{"formula": "tetragonal Ta₂RuRhCo₂Al₂", "sg": "P4̄m2, no. 115", "xc": "WC", "net magnetic moment μ [μB per atom]": 0.3}
{"formula": "rhombohedral RbTlI₂(112̄0) slab", "sg": "R3m, no. 160", "case": "7.4 Å film", "xc": "HISS", "valence band maximum below the vacuum level [eV]": 5.8}
{"formula": "LaPdAuIn", "sg": "R3m", "case": "(11-20) surface, 9.4 Å film", "xc": "optB86b-vdW", "calculated E_gap [eV]": 0.0}
{"formula": "triclinic CaCuW₂O₈", "sg": "P1̄, no. 2", "case": "Hᵢ⁰, 36-atom cell, from the pure elements", "xc": "r2SCAN+D3(BJ)-ATM", "remark": "doubtful: it includes the strain energy of another functional's geometry", "E_f [eV]": -0.5}
{"formula": "orthorhombic Cs₃RbTl₂Cl₁₀", "sg": "Pmm2, no. 25", "xc": "HSE", "remark": "doubtful: the cell and its end members may not have kept one structure", "Cs₂TlCl₅–Rb₂TlCl₅ mixing energy (I4mm endmembers as reference) [meV/atom]": 0.813}
{"formula": "monoclinic ZnAl₅", "sg": "P2/m, no. 10", "xc": "GGA-PBEsol", "calculated E_gap [eV]": 0.0}
{"formula": "trigonal ScHf₂B₆", "sg": "P3̄1m, no. 162", "case": "Zr_Hf, 1 in 12", "xc": "GGA-PBEsol", "density of states N(E) averaged over approximately EF ± 0.4 eV [states/eV per atom]": 0.174}
{"formula": "trigonal Hf₃TiBi₂P₂(112̄0) slab", "sg": "P3m1, no. 156", "case": "3.8 Å film", "xc": "r²SCAN", "WF [eV]": 4.4}
{"formula": "C15 TiCo₂", "sg": "Fd3̄m, no. 227", "case": "In_Ti, 1 in 8", "xc": "HSE", "substitution energy E_sub [eV]": 0.9}
{"formula": "RbPO3", "sg": "P21/c", "case": "K dopant on a Rb site, substitution level 1/8", "xc": "r²SCAN", "remark": "doubtful: the cell isn't fully relaxed", "substitution energy E_sub [eV]": 0.0}
{"formula": "monoclinic TaW₂S₃Se₃", "sg": "Cm, no. 8", "case": "nanosheet, 3 layers", "xc": "rVV10", "remark": "doubtful", "WF [eV]": 5.3}
{"formula": "tetragonal Zr₃RuRh₂", "sg": "P4/mmm, no. 123", "case": "Mn_Ru, 1 in 4", "xc": "LDA", "remark": "doubtful: it includes the strain energy of another functional's geometry", "substitution energy E_sub [eV]": 0.8}
{"formula": "Ti3SiO", "sg": "Cmcm", "xc": "r²SCAN", "density of states N(E) averaged over approximately EF ± 0.4 eV [states/eV per atom]": 0.463}
{"formula": "AuSnBi", "sg": "P3m1", "case": "Sb substituting for Sn, 1 in 9", "xc": "HSE", "remark": "doubtful: it includes the strain energy of another functional's geometry", "substitution energy E_sub [eV]": 0.0}
{"formula": "FeCo5Ga6", "sg": "C2/m", "case": "Cd substituting for Ga (next to 6 Co and 2 Fe), 1 in 12", "xc": "GGA-PBEsol", "substitution energy E_sub [eV]": 1.6}
{"formula": "monoclinic SnGe₃(100) slab", "sg": "P2/m, no. 10", "case": "20.5 Å film, hydrogen-capped", "xc": "WC", "remark": "doubtful: a label or description may not fit the structure that was computed", "calculated E_gap [eV]": 0.0}
{"formula": "Ti₆CuTe₂", "case": "(101̄0) slab, about 12 Å thick (on the ordered crystal's own axes)", "xc": "LDA", "remark": "doubtful: the cells may be in different spin or electronic states, so their differences needn't come from the stated change", "WF [eV]": 3.5}
{"formula": "Ti3TaAl2C2", "sg": "P3m1", "xc": "GGA-PBEsol", "average volume per atom [Å3/atom]": 14}
{"formula": "orthorhombic Ir₃Ni", "sg": "Pmmm, no. 47", "xc": "PBEsol+DMFT", "calculated E_gap [eV]": 0.0}
{"formula": "rhombohedral Hf₂IrAl₃", "sg": "R3̄m, no. 166", "case": "Hf_Al⁰, 24-atom cell", "xc": "optB88-vdW", "density of states N(E) averaged over approximately EF ± 0.4 eV [states/eV per atom]": 0.710}
{"formula": "Rb2NaIrBr6", "sg": "P-3m1", "xc": "HSE", "lattice parameter along the a axis [Å]": 7.529, "length of lattice vector c [Å]": 7.126, "ρ [g/cm³]": 4.109, "average nearest-neighbor distance [Å]": 2.752, "min. internuclear distance [Å]": 2.503}
{"formula": "NbVMn₂", "case": "(110) slab, about 10 Å thick, with Re for the outermost Mn", "xc": "rev-vdW-DF2", "density of states N(E) averaged over approximately EF ± 0.2 eV [states/eV per atom]": 0.812}
{"formula": "Mg3WPt12", "sg": "P4/mmm", "case": "neutral Pt vacancy (site 5 of 5), 32-atom cell, from the pure elements", "xc": "optB86b-vdW", "remark": "doubtful: it includes the strain energy of another functional's geometry", "E_f [eV]": 1.7}
{"formula": "infinite-layer SrCuO₂", "case": "Ca_Sr, 1 in 8", "xc": "r2SCAN+D4+SOC", "density of states N(E) averaged over approximately EF ± 0.4 eV [states/eV per atom]": 0.179}
{"formula": "trigonal Ti₅V₃Al₂N₆", "sg": "P3m1, no. 156", "case": "Hf_Ti (site 3 of 5), 20% Hf", "xc": "HSE", "density of states N(E) averaged over approximately EF ± 0.4 eV [states/eV per atom]": 0.329}
{"formula": "orthorhombic CoCu₇Pd", "sg": "Imm2, no. 44", "xc": "EAM (force field)", "average volume per atom [Å3/atom]": 12}
{"formula": "tetragonal RbMnCl₃", "sg": "P4/mbm, no. 127", "xc": "r2SCAN+rVV10", "remark": "not the ground state", "net magnetic moment μ [μB per atom]": 1.0}
{"formula": "monoclinic InTaO₃", "sg": "C2/m, no. 12", "xc": "GGA-PBEsol", "min. internuclear distance [Å]": 1.859}
{"formula": "orthorhombic Ti₃MoC₃", "sg": "Cmcm, no. 63", "xc": "r2SCAN+SOC", "remark": "doubtful: it includes the strain energy of another functional's geometry", "formation energy per atom [eV atom⁻¹]": -0.8}
{"formula": "BaLaCuS3", "sg": "P21/m", "xc": "GGA-PBEsol", "Debye temperature from elastic constants [K]": 278.6}
{"formula": "Ta3W2Mo2", "sg": "P-1", "case": "(010) surface, 6.0 Å film", "xc": "HSE", "remark": "doubtful: it includes the strain energy of another functional's geometry", "surface energy γ [J m-2]": 3.8}
{"formula": "SrMg2F6", "sg": "P-31m", "case": "(11-20) surface, 7.9 Å film", "xc": "HSE", "calculated E_gap [eV]": 8.1}